Calculations on the gas-phase dissociative electron attachment e⁻ + Mg(OH)(OMe) → Mg(OH) + OCH3⁻ with CCSD(T)//ωB97X-D3(BJ) (remark: not checked against measurements) yield a thermochemical threshold at 0 K of 2.62 eV.
Calculations on the gas-phase dissociative electron attachment e⁻ + AlMe2(SH) → AlMe2 + SH⁻ with r2SCAN-D4//ωB97X-D3(BJ) (remark: not checked against measurements) yield a thermochemical threshold at 0 K of 1.87 eV.
With ωB97M-V//ωB97X-D3(BJ), we obtain for the gas-phase ion-pair formation e⁻ + CuCp(OH2) → CuCp⁻ + H2O⁺ + e⁻ (remark: not checked against measurements; a structure keeps a stray imaginary mode) a thermochemical threshold at 0 K of 12.59 eV.
With PBE0-D3(BJ)//ωB97X-D3(BJ), we obtain for the gas-phase electron-impact dissociative ionization MnOBr + e⁻ → Br⁺ + MnO + 2e⁻ (remark: not checked against measurements) a thermochemical threshold at 0 K of 14.89 eV.
Calculations on PF₃⁻ formation from Mo(CO)₄(PF₃) by gas-phase DEA with loss of neutral Mo(CO)₄ with r2SCAN-D4//ωB97X-D3(BJ) (remark: not checked against measurements) yield a thermochemical threshold at 0 K of 1.69 eV.
With ωB97M-V//ωB97X-D3(BJ), we obtain for the gas-phase dissociative electron attachment e⁻ + Ru(CO)4(NCMe) → Ru(CO)3(NCMe)⁻ + CO (NCMe: acetonitrile) (remark: not checked against measurements) a thermochemical threshold at 0 K of 0.56 eV.
With CCSD(T)//ωB97X-D3(BJ), we obtain for the gas-phase ion-pair formation e⁻ + MgH(tBu) → MgH⁻ + tBu⁺ + e⁻ (remark: not checked against measurements) a thermochemical threshold at 0 K of 8.07 eV.
Calculations on the dissociation of an isolated NHBr<sub>2</sub> molecule into NBr<sub>2</sub> and H⁻ upon capture of a free electron with B2GP-PLYP-D3(BJ)//ωB97X-D3(BJ) (remark: not checked against measurements) yield a thermochemical threshold at 0 K of 2.92 eV.
Calculations on the gas-phase dissociative electron attachment e⁻ + In(allyl)Me2 → InMe2⁻ + allyl with B2GP-PLYP-D3(BJ)//ωB97X-D3(BJ) (remark: not checked against measurements) yield a thermochemical threshold at 0 K of 0.86 eV.
With CCSD(T)//ωB97X-D3(BJ), we obtain for the formation of the loosely bound complex In(NH<sub>3</sub>)⁻ and a free H atom by DEA to InH(NH<sub>3</sub>) in the gas phase (remark: not checked against measurements) a thermochemical threshold at 0 K of 2.37 eV.
Calculations on the gas-phase dissociative ionization e⁻ + Al(acac) → Al + acac⁺ (rearranged) + 2 e⁻ (acac: acetylacetonato) with CCSD(T)//ωB97X-D3(BJ) (remark: not checked against measurements) yield a thermochemical threshold at 0 K of 13.53 eV.
With ωB97M-V//ωB97X-D3(BJ), we obtain for the gas-phase dissociative electron attachment e⁻ + GeH(CF3) → Ge(CF3) + H⁻ (remark: not checked against measurements) a thermochemical threshold at 0 K of 2.15 eV.